Computed values

Task: estimate the transition-state theory on r²SCAN+rVV10 result for the etch step (*O)3Si(OCH3) + H2O(g) → (*O)3Si(OH) + CH3OH(g) (H2O replacing OCH3) on OH-terminated SiO2(101) (α-cristobalite, single silanols, 4.9 OH nm⁻²) (supercell cross-section 1.63 nm²) (remark: this method missed its lab check on barriers).
Answer: log10 of the rate of crossing the barrier in s⁻¹ (from the gas at 1 Torr, per free site, 250 °C) -6.7, log10 of the rate of crossing the barrier in s⁻¹ (from the gas at 1 Torr, per free site, 600 °C) -3.3, log10 of the rate constant of crossing the barrier in s⁻¹ (from the adsorbed state, 25 °C) -13.1, log10 of the rate constant of crossing the barrier in s⁻¹ (from the adsorbed state, 250 °C) -2.3 and log10 of the rate constant of crossing the barrier in s⁻¹ (from the adsorbed state, 600 °C) 3.4

Task: estimate the transition-state theory on HSE06-D3(BJ)//r²SCAN+rVV10 with a ωB97M-V cluster correction result for the etch step (*Ge)2(*SiCl)GeCl + HCl(g) → (*Ge)2GeCl2 + *SiHCl (HCl breaking the Ge-Si dimer bond) on Si0.5Ge0.5(100)-(2×1), with one Cl on each dimer atom (at the Ge that starts bonded to Cl at 2.16, Ge at 2.44, Ge at 2.45 and Si at 2.47 Å, whose 2.47 Å bond breaks, 1.22 nm² cell) (remark: r2SCAN+rVV10 missed its lab check on barriers; one random arrangement of the alloy).
Answer: log10 of the rate of crossing the barrier in s⁻¹ (from the gas at 1 Torr, per free site, 25 °C) -27.0, log10 of the rate of crossing the barrier in s⁻¹ (from the gas at 1 Torr, per free site, 250 °C) -14.2, log10 of the rate of crossing the barrier in s⁻¹ (from the gas at 1 Torr, per free site, 600 °C) -7.3 and log10 of the rate constant of crossing the barrier in s⁻¹ (from the adsorbed state, 25 °C) -20.3

Task: estimate the transition-state theory on r²SCAN+rVV10 result for the reaction Ga(CH3)3(g) + H* → Ga(CH3)2* + CH4(g) (exchange with a surface group; the two bonds swap partners) at a surface Si atom on H-covered Si(001)-2×1 (2.36 nm² cell) (remark: not checked against measurements).
Answer: log10 of the rate of crossing the barrier in s⁻¹ (from the gas at 1 Torr, per free site, 400 °C) -3.9, log10 of the rate of crossing the barrier in s⁻¹ (from the gas at 1 Torr, per free site, 600 °C) -2.7, log10 of the rate of crossing the barrier in s⁻¹ (from the gas at 1 Torr, per free site, 800 °C) -1.9, log10 of the rate of crossing the barrier in s⁻¹ (from the gas at 1 Torr, per free site, 1000 °C) -1.4, log10 of the rate constant of crossing the barrier in s⁻¹ (from the adsorbed state, 400 °C) 4.3 and log10 of the rate constant of crossing the barrier in s⁻¹ (from the adsorbed state, 600 °C) 6.0

Q: What does transition-state theory on rev-vdW-DF2//r²SCAN+rVV10 give for the reaction SiH4(g) → SiH3* + H* (dissociative adsorption) at the two atoms of one dimer (bare Ge and bare Ge) on clean Ge(001)-(2×1) under −3.0% biaxial strain (periodic surface cell, 2.41 nm²) (remark: r2SCAN+rVV10 missed its lab check on barriers)?
A: The log10 of the rate of crossing the barrier in s⁻¹ (from the gas at 1 Torr, per free site, 300 °C) is -1.3, the log10 of the rate of crossing the barrier in s⁻¹ (from the gas at 1 Torr, per free site, 400 °C) is -0.6, the log10 of the rate of crossing the barrier in s⁻¹ (from the gas at 1 Torr, per free site, 500 °C) is -0.1, the log10 of the rate constant of crossing the barrier in s⁻¹ (from the adsorbed state, 300 °C) is 5.8, the log10 of the rate constant of crossing the barrier in s⁻¹ (from the adsorbed state, 400 °C) is 6.7 and the log10 of the rate constant of crossing the barrier in s⁻¹ (from the adsorbed state, 500 °C) is 7.4.